Computed values

Hg2Tl4Cl3F (space group C222) by GGA-PBEsol → calculated band-gap energy 1.76 eV
monoclinic SrMgPO4F (space group C2/c, No. 15) by HSE → calculated band-gap energy 7.33 eV
Y2ScInN4 (space group P4/mmm), +1.5% biaxial strain in the (001) plane by r²SCAN (remark: doubtful: the gap is so narrow that the bands may be crossed or inverted) → calculated band-gap energy 0.06 eV
YZrIr2Al (space group I-4m2), +2.4% uniaxial strain along [001] by HSEsol+SOC → calculated band-gap energy 0.00 eV
trigonal BeZnSeTe (space group P3m1, No. 156), at 1 GPa by DD-RSH-CAM → calculated band-gap energy 2.66 eV
cubic intermetallic HfAuCu4 (space group F-43m, No. 216) by WC → calculated band-gap energy 0.00 eV
Ba3B2Sn3O12 (space group P-62m) by HSE → calculated band-gap energy 4.30 eV
orthorhombic rubidium gold arsenide Rb2AuAs (space group Cmcm, No. 63) by RS-DDH → calculated band-gap energy 1.91 eV